Simulation summary

crystal  system  functional  remark  C_Q (e²qQ/h) of ¹¹⁵In [MHz]  asymmetry parameter η of the electric field gradient tensor
amorphous In-Ga-Zn oxide (In:Ga:Zn = 2:3:1)  In atom (bonded to 5 O; 3.14 Å from the defect) at an O vacancy (charge +2; the missing O was bonded to 1 In and 2 Ga; nearest metals Ga at 2.2 Å, In at 2.2 Å, Ga at 2.8 Å, Zn at 3.0 Å and In at 3.1 Å)  r²SCAN  such values missed their lab check, which had only other elements; a learned potential made the glass; the sign means little, as η is near 1  -158  0.95